Simulation summary

Calculations on Cd3SnTe4 [P4/mmm] with PBEsol yield an elastic stiffness c33 of 113.7 GPa, an elastic stiffness c44 of 19.57 GPa, a Poisson's ratio νH in the Hill approximation of 0.306, an aggregate compressional wave velocity VP of 3.469 km s⁻¹, an isotropic aggregate VS of 1.834 km s⁻¹ and a Debye temperature derived from elastic moduli of 201.2 K. With LDA, we obtain for Cd1 Ga1 In1 Te4 [No. 82] an elastic stiffness c33 of 49.88 GPa, an elastic stiffness c44 of 24.76 GPa, a Γ-point frequency of the computational cell's topmost phonon branch of 218.9 1/cm, a Poisson's ratio νH in the Hill approximation of 0.274, an aggregate compressional wave velocity VP of 3.139 km s⁻¹ and an isotropic aggregate VS of 1.751 km s⁻¹. Calculations on ordered Hf0.75Zr0.25N [No. 123] with PBEsol yield an elastic stiffness c33 of 624.6 GPa, an elastic stiffness c44 of 129.0 GPa, a Poisson's ratio νH in the Hill approximation of 0.252, an aggregate compressional wave velocity VP of 6.432 km s⁻¹, an isotropic aggregate VS of 3.705 km s⁻¹ and a Debye temperature derived from elastic moduli of 543.0 K. With PBEsol, we obtain for ordered In0.5Al0.5N [No. 166] (biaxial ε∥ = +2%, (0001) plane) an elastic stiffness c33 of 424.9 GPa, an elastic stiffness c44 of 115.5 GPa, a strain energy of 12.40 meV/atom, a direction-averaged in-plane stress σip (positive for tension) of 9.291 GPa, a Poisson's ratio νH in the Hill approximation of 0.239 and an aggregate compressional wave velocity VP of 7.243 km s⁻¹. With PBEsol, we obtain for C1 N1 Na1 O1 [No. 160] (biaxial ε∥ = +1.2%, (0001) plane) an elastic stiffness c33 of 84.31 GPa, an elastic stiffness c44 of 1.46 GPa, a strain energy of 0.295 meV/atom, a direction-averaged in-plane stress σip (positive for tension) of 0.446 GPa and a Poisson's ratio νH in the Hill approximation of 0.390. Calculations on delafossite AgInO2 [R-3m] (+3% biaxial strain in the (0001) plane) with PBEsol yield an elastic stiffness c33 of 281.4 GPa, an elastic stiffness c44 of 13.09 GPa, a strain energy of 13.97 meV/atom, a direction-averaged in-plane stress σip (positive for tension) of 5.236 GPa, a Poisson's ratio νH in the Hill approximation of 0.369 and an aggregate compressional wave velocity VP of 4.609 km s⁻¹. Calculations on Na2PtH4 [I4/mmm] (+1% biaxial strain in the (001) plane) with PBEsol yield an elastic stiffness c33 of 46.50 GPa, an elastic stiffness c44 of 9.79 GPa, a strain energy of 0.278 meV/atom, a direction-averaged in-plane stress σip (positive for tension) of 0.528 GPa, a Poisson's ratio νH in the Hill approximation of 0.268 and an aggregate compressional wave velocity VP of 3.020 km s⁻¹. With PBEsol, we obtain for ordered In0.5Ga0.5N [No. 156] an elastic stiffness c33 of 309.4 GPa, an elastic stiffness c44 of 59.87 GPa, a Poisson's ratio νH in the Hill approximation of 0.301, a Vickers hardness HV from an empirical formula of 10.77 GPa, an aggregate compressional wave velocity VP of 6.160 km s⁻¹ and an isotropic aggregate VS of 3.285 km s⁻¹.